Computed values

formula	space group	system	method	remark	result
gas-phase dissociative ionization e⁻ + AuMe3 → AuMe2 + CH3⁺ + 2 e⁻	-	-	r2SCAN-D4//ωB97X-D3(BJ)	not checked against measurements	thermochemical threshold energy at 0 K 11.72 eV
niobium trialuminide	I4/mmm	(213) surface plane, outer planes as cut: Al/Al/Nb/Al at depths of 0.0/0.4/0.7/1.1 Å, axes: 3.8 × 3.8 × 8.6 Å	r2SCAN+rVV10//rev-vdW-DF2	not checked against measurements	surface energy (at mid-range chemical potentials) 2.17 J/m2
niobium tin carbide MAX phase	-	-	DFT (PBEsol)	not checked against measurements	squared Drude plasma energy (along a) 37.0 eV²; squared Drude plasma energy (along c) 18.2 eV²
gaseous AlH2(NEtMe2)	-	name: (ethyldimethylamine)dihydridoaluminium	r2SCAN-D4//ωB97X-D3(BJ)	not checked against measurements	vertical ionization energy 6.14 eV; adiabatic ionization energy 5.20 eV; adiabatic electron affinity 0.15 eV; anion vertical detachment energy 0.64 eV
vacant O site in amorphous In–Ga–Zn oxide (In:Ga:Zn = 10:1:1)	-	-	HSE06 (relaxed in HSE06)	a learned potential made the glass; not checked against measurements	standard deviation over samples of the long-range migration barrier from the deepest site (charge +2) 0.09 eV
gaseous HfF2(NH2)⁺	-	singlet, cation of: amidodifluorohafnium	ωB97X-D3(BJ)	-	Hirshfeld charge on the Hf atom 1.39 e; Hirshfeld charge on each F atom -0.20 e; Hirshfeld charge on the amido ligand 0.02 e
dangling bond on an N atom bonded to two Si, near Si3N4/polar-GaN interfaces	-	2.4 Å into the amorphous Si3N4 from interface 2, the N face, (000-1), of GaN against Si3N4, total charge 0, reaction: N-H + H′2 → N-H′ + HH′	r2SCAN meta-GGA	one path at one site in one model; an end point may not be fully relaxed; more than one step, with one saddle converged; not checked against measurements	energy of the transition state relative to the neutral passivated site alone and H2 in the gas 1.51 eV
bare Ir(111) slab	-	O atom (bonded to Ru) of intact adsorbed RuO4, adsorbed at a surface density of 0.98 × 10¹⁴ per cm²	r2SCAN+rVV10	at best metastable, as a reacted form is lower	bond length O-Ru 1.67 Å; height above the adsorbate-free surface's top heavy atom 3.7 Å